Computed values

With DFT-PBEsol, we obtain for an iron substitutional on nickel (FeNi) in CoNiCu2 in P-6m2 (substitution level 1/9) (remark: doubtful) a total magnetization of the cell of 18.69 μB.
With TASK, we obtain for a lead substitutional on indium (PbIn) in tetragonal Rb2KInF6 (substitution level 1/4) a total magnetization of the cell of 1.005 μB and a maximum site-projected spin moment of 0.371 μB.
With SOGGA, we obtain for Al substituting for Fe (next to 8 Fe) in Fe9PtNi2 in P4/mmm (1 in 18) (remark: doubtful: the cells may differ in a second way, such as a distortion that only some of them made, so their differences needn't come from the stated change) a total magnetization of the cell of 40.16 μB.
With DFT-PBEsol, we obtain for a manganese substitutional on copper (MnCu) in Co4NiCu in P-6 (substitution level 1/6) (remark: doubtful) a total magnetization of the cell of 45.61 μB.
Calculations on a neutral vacancy on the zinc sublattice (VZn) (site 4 of 7) in MgZn7S4Se4 in P1 (supercell of 32 atoms) with DFT-r2SCAN (remark: doubtful: the moment doesn't fit the electron count, so bands are partly filled on this k-mesh) yield a total magnetization of the cell of 0.986 μB and a maximum site-projected spin moment of 0.319 μB.
Calculations on Na substituting for Ge (site 1 of 3) in CaGe2O5 in P-1 (1 in 8) with mBEEF yield a total magnetization of the cell of 3 μB and a maximum site-projected spin moment of 0.728 μB.
With DFT (LDA), we obtain for N substituting for C in CsCuC2 in P42/mmc (1 in 16) (remark: doubtful) a total magnetization of the cell of 0.002 μB and a maximum site-projected spin moment of 0.000 μB.
Calculations on a copper substitutional on zinc (CuZn) (4-fold site) in LaZn3N3 in P6_3/mmc (substitution level 1/18) with DFT-PBEsol (remark: doubtful) yield a total magnetization of the cell of 0.477 μB and a maximum site-projected spin moment of 0.116 μB.